DFT results

## C8H6F3NO [P-1, No. 2]
HSE06+D3(BJ) results
min. optical phonon freq. at Γ (imag. as negative): 32.32 cm-1

## Cd7ZnSeTe7 [R3m, No. 160], under biaxial strain of +1% in the (0001) plane
Stillinger-Weber (force field) results
volume: 32.8 Å3/atom

## TaMoCo10 [R-3, No. 148]
r2SCAN-L results
net magnetization: 0.95 μB per atom

## Co2NiIn2 [R3m, No. 160]
PBEsol results
formation energy from the elements: 0.18 eV per atom

## TlHgSbBr6 [P312, No. 149]
r²SCAN results
volume: 36.5 Å3/atom

## TiMo5 [Cmmm], on the lattice of HfMo5
r²SCAN results
mean nearest-neighbour (NN) spacing: 2.746 Å
mean Ti-site bond distance (CN = 8): 2.785 Å

## SrSnHf2O6 [P4/mmm, No. 123]
SevenNet-0 (machine-learned potential) results
B0: 171 GPa

## MgNiSn2O6 [R3, No. 146], magnetic ordering: ferromagnetic
LDA results
net magnetization: 0.20 μB per atom

## Cu4LiAl [C2/m, No. 12], uniaxial [001] strain of +2%, laterally clamped
HSE06 results
N(E) within ~0.2 eV of EF: 0.243 states/eV per atom

## Ba2RuZnO6 [Fm-3m, No. 225]
HSE06 results
remark: not the ground state
volume: 13.1 Å3/atom

## Nb5MnRh4 [P4/mmm, No. 123]
PET-OMat-S (machine-learned potential) results
volume: 15.8 Å3/atom

## CaAu5Ga2 [Immm]
HSE06 results
calculated energy gap: 0.00 eV